Crystal	Space group	System	Functional	Remark	E_a for diffusion at constant c_v [eV]
hafnium diboride	P6/mmm, no. 191	osmium diffusing by the vacancy mechanism, on the Hf sublattice, in a pair with one Hf vacancy	PBEsol on r²SCAN geometries	the same calculation in r2SCAN missed its lab check; may not be converged with the cell's size; an upper bound	4.97
Ta2AlC	P63/mmc, no. 194	rhodium diffusing by the vacancy mechanism, on the Al sublattice, in a pair with one Al vacancy	PBEsol on r²SCAN geometries	the same calculation in r2SCAN missed its lab check	0.87
Ti2AlC	P63/mmc, no. 194	gold diffusing by the vacancy mechanism, on the Al sublattice, in a pair with one Al vacancy	PBEsol on r²SCAN geometries	the same calculation in r2SCAN missed its lab check	0.73
ruthenium monosilicide	Pm-3m, no. 221	yttrium diffusing by the vacancy mechanism, on the Si sublattice, in a pair with one Si vacancy	PBEsol on r²SCAN geometries	the same calculation in r2SCAN missed its lab check	2.56
ruthenium aluminide	Pm-3m, no. 221	chromium diffusing by the vacancy mechanism, on the Al sublattice, in a pair with one Al vacancy	RPBE on r²SCAN geometries	the same calculation in r2SCAN missed its lab check; the vacancy wasn't relaxed in its final electronic state	3.21
iridium dioxide	P42/mnm, no. 136	cobalt diffusing by the vacancy mechanism, on the Ir sublattice, in a pair with one Ir vacancy	RPBE on r²SCAN geometries	the same calculation in r2SCAN missed its lab check; a lower path may be missing	3.69
molybdenum phosphide	P-6m2, no. 187	rhodium diffusing by the vacancy mechanism, on the P sublattice, in a pair with one P vacancy	PBEsol on r²SCAN geometries	the same calculation in r2SCAN missed its lab check; an upper bound	1.54
zirconium monocarbide	Fm-3m, no. 225	hafnium diffusing by the vacancy mechanism, on the Zr sublattice, in a pair with one Zr vacancy	optB86b-vdW on r²SCAN geometries	the same calculation in r2SCAN missed its lab check; a lower resting form isn't counted; a lower path may be missing	4.86